Calculated properties

aqueous-phase scission of the silicon–nitrogen bond in Si(OH)3-N(CH3)2 (a molecular model for SiCN) by the F⁻ ion (extra explicit waters: 3, etchant: 1 M, mechanism: associative) was studied in PBE0-D3(BJ)/SMD//B3LYP-D4 (remark: this method missed its lab check; the change with temperature is unreliable; ωB97M-V's Si-N barriers are far below those from measured etch rates), where its base-10 logarithm of the per-bond Eyring rate in s⁻¹ at 80 °C and an etchant concentration of 1 mol L⁻¹ equals 3.0. the oxidation of the Ga–As bond in the GaAs cluster model Ga(OH)2(H2O)-AsH2 by HO2⁻ in water (with 3 extra water molecules treated explicitly, 1 mol L⁻¹ etchant, oxidation via a multistep mechanism) was studied in LC-ωPBE-D3(BJ)/SMD//B3LYP-D4 (remark: this method missed its lab check; the change with temperature is unreliable; leaves out a competing branch in which the oxidant splits; B3LYP-D4 and ωB97M-V disagree, so the saddle may be misplaced; the metal has fewer neighbors than in many solids, so may react far more easily than its film; the metal may hold too few waters; ωB97M-V's barriers on metals are below measured ones), where its base-10 logarithm of the per-bond Eyring rate in s⁻¹ at 80 °C and an etchant concentration of 1 mol L⁻¹ equals -4.2. Within r²SCAN-D4/SMD//B3LYP-D4, the oxidation of the Ge–Si bond in Ge(OSiH3)(SiH3)2-SiH3 (a cluster model of native-oxide-covered SiGe) by aqueous H2O2 (with 3 extra water molecules treated explicitly, 1 mol L⁻¹ etchant, oxidation via a multistep mechanism) (remark: this method missed its lab check; the change with temperature is unreliable; ωB97M-V's barriers for Ge and SiGe are far above those from measured etch rates) is found to have a base-10 logarithm of the per-bond Eyring rate in s⁻¹ at 80 °C and an etchant concentration of 1 mol L⁻¹ of -0.9. the aqueous cleavage of the Si-C bond of Si(OH)3-CH2SiH3 (a cluster model of SiC or SiCO) by HF2⁻ (2 further explicit waters, etchant at 1 mol/L, associative path) was studied in ωB97M-V/C-PCM//B3LYP-D4 (remark: this method missed its lab check; the change with temperature is unreliable), where its base-10 logarithm of the per-bond Eyring rate in s⁻¹ at 80 °C and an etchant concentration of 1 mol L⁻¹ equals -9.5. Within r²SCAN-D4/SMD//B3LYP-D4, the aqueous cleavage of the Si-N bond of Si(NHSiH3)2(OH)-NHSiH3 (a cluster model of silicon nitride) by HF (3 further explicit waters, etchant at 1 mol/L, associative path) (remark: this method missed its lab check; the change with temperature is unreliable; ωB97M-V's Si-N barriers are far below those from measured etch rates) is found to have a base-10 logarithm of the per-bond Eyring rate in s⁻¹ at 80 °C and an etchant concentration of 1 mol L⁻¹ of 4.8. Within DLPNO-CCSD(T)/CBS//B3LYP-D4 plus ωB97M-V/SMD solvation, the aqueous-phase reaction of OH⁻ with SiH2F-SiH3 (Si cluster model) that breaks the Si-Si bond (extra explicit waters: 3, etchant: 1 M, mechanism: associative) (remark: this method missed its lab check; the change with temperature is unreliable; rough, as its top isn't a saddle) is found to have a base-10 logarithm of the per-bond Eyring rate in s⁻¹ at 80 °C and an etchant concentration of 1 mol L⁻¹ of 5.8. Within r²SCAN-D4/SMD//B3LYP-D4, SiGe etching by aqueous OH⁻ plus N(CH3)4⁺ (cluster Si(GeH3)(OH)2-GeH3, Si-Ge bond broken) (explicit solvation by 3 extra waters, 1 molar etchant in preassociated form, associative channel) (remark: this method missed its lab check; the change with temperature is unreliable; ωB97M-V's barriers for Ge and SiGe are far above those from measured etch rates) is found to have a log₁₀(k_TST/s⁻¹) per bond (80 °C, [preassociated etchant] = 1 M) of 4.8. Within LC-ωPBE-D3(BJ)/SMD//B3LYP-D4, Si-O bond hydrolysis (Al silicate cluster: Si(OH)3-OAl(OH)2(H2O), acid: H3O⁺, solvent: water) (extra explicit waters: 3, etchant: 1 M, mechanism: associative) (remark: this method missed its lab check; the change with temperature is unreliable; the metal has fewer neighbors than in many solids, so may react far more easily than its film; the metal may hold too few waters; forms with a further bridge, which can be much lower, were left out) is found to have a base-10 logarithm of the per-bond Eyring rate in s⁻¹ at 80 °C and an etchant concentration of 1 mol L⁻¹ of 1.6 and a base-10 logarithm of the per-bond Eyring rate in s⁻¹ at 160 °C and an etchant concentration of 1 mol L⁻¹ of 1.7. Within LC-ωPBE-D3(BJ)/SMD//B3LYP-D4, the rupture of the Si–N bond of SiF3-N(SiH3)2 (a model cluster for silicon nitride) by a water molecule with the aid of the F⁻ anion in aqueous solution (extra explicit waters: 3, etchant: 1 M, mechanism: associative) (remark: this method missed its lab check; the change with temperature is unreliable; ωB97M-V's Si-N barriers are far below those from measured etch rates) is found to have a base-10 logarithm of the per-bond Eyring rate in s⁻¹ at 80 °C and an etchant concentration of 1 mol L⁻¹ of 2.4. HCl-mediated In–N bond scission in the InN model cluster In(OH)2(H2O)-NHIn(OH)2(H2O) in water (reactants plus 3 explicit H2O, preformed etchant complex conc. 1 M, incoming group attaches to the metal first) was studied in r²SCAN-D4/SMD//B3LYP-D4 (remark: this method missed its lab check; the change with temperature is unreliable; the metal has fewer neighbors than in many solids, so may react far more easily than its film; the metal may hold too few waters; ωB97M-V's barriers on metals are below measured ones; forms with a further bridge, which can be much lower, were left out), where its log₁₀(k_TST/s⁻¹) per bond (80 °C, [preassociated etchant] = 1 M) equals 4.5. Within r²SCAN-D4/SMD//B3LYP-D4, the Ta-N bond-breaking reaction in wet etching of an oxidized tantalum nitride surface (modeled as the cluster TaO(OH)2-NHTaO(OH)2) by aqueous H3PO4 (explicit solvation by 3 further H2O, 1 mol dm⁻³ etchant, mechanism in which the metal first coordinates the new ligand) (remark: this method missed its lab check; the change with temperature is unreliable; the metal has fewer neighbors than in many solids, so may react far more easily than its film; the metal may hold too few waters; ωB97M-V's barriers on metals are below measured ones; forms with a further bridge, which can be much lower, were left out) is found to have a base-10 logarithm of the per-bond Eyring rate in s⁻¹ at 80 °C and an etchant concentration of 1 mol L⁻¹ of 3.1 and a base-10 logarithm of the per-bond Eyring rate in s⁻¹ at 160 °C and an etchant concentration of 1 mol L⁻¹ of 5.0. the Si–H bond-breaking reaction of silicon with HF in aqueous media (cluster model: Si(SiH3)2(OH)–H) (extra explicit waters: 3, etchant: 1 M, mechanism: associative) was studied in r²SCAN-D4/SMD//B3LYP-D4 (remark: this method missed its lab check; the change with temperature is unreliable), where its base-10 logarithm of the per-bond Eyring rate in s⁻¹ at 80 °C and an etchant concentration of 1 mol L⁻¹ equals 3.1.